DFT results

At the r²SCAN+rVV10 with HSE06 band edges level, a Cr atom occupying a Sr lattice site in rhombohedral ordered SrSe0.75S0.25 (R-3m, no. 166) (site 6c at 0 0 0.13) shows a trap level E_t − E_v (+/0) of 1.35 eV, a trap depth E_c − E_t (+/0) of 1.75 eV, a trap level E_t − E_v (0/−) of 2.31 eV and a trap depth E_c − E_t (0/−) of 0.78 eV.
According to r²SCAN with HSE06 band edges, a vacant Y site in fergusonite yttrium orthoniobate (remark: further charges may be stable) has a no. of unpaired electrons for defect charge +3 of 2, a no. of unpaired electrons for defect charge +2 of 1, a no. of unpaired electrons for defect charge +1 of 2, a no. of unpaired electrons for defect charge 0 of 1 and a no. of unpaired electrons for defect charge -3 of 0.00.
According to r2SCAN, the monoclinic PdAu2F8 (010) surface (P21/c, no. 14) (outermost layer F, subsurface Au) has an on-site magnetic moment μ of the outermost Pd atoms of 1.39 μB.
At the DD-RSH-CAM level, a Tm atom occupying a Na lattice site in orthorhombic K3Na2SnP3 (Cmce, no. 64) (site 8d at 0.24 0 0) (remark: 4f levels left out) shows a trap level E_t − E_v (2+/+) of 1.61 eV, a trap depth E_c − E_t (2+/+) of 0.65 eV, a trap level E_t − E_v (+/0) of 1.84 eV and a trap depth E_c − E_t (+/0) of 0.42 eV.